Calculated properties

reconstructed amorphous SiO2 with free OH, plus 5.5 HF per nm², recoil ejection of OSiF2(OH) from the surface, COM kick to OSiF2(OH) along the outward normal, E_recoil = 14.4 eV, 1 O-Si bond to slab, group's O at depth 2.54 Å from topmost atom, A_cell = 1.45 nm², T = 0 K, one run | r2SCAN molecular dynamics (remark: a learned potential made the glass) | maximum restoring force on OSiF2(OH): 5.89 eV/Å | upward displacement of the OSiF2(OH) at maximum restoring force: 1.64 Å | polar emission angle of OSiF2(OH) on clearing the surface: 29 ° | lateral kinetic energy of OSiF2(OH) as it clears the surface: 0.30 eV | rovibrational kinetic energy of OSiF2(OH) as it clears the surface: 0.85 eV | slab KE as the OSiF2(OH) fragment clears the surface: 2.55 eV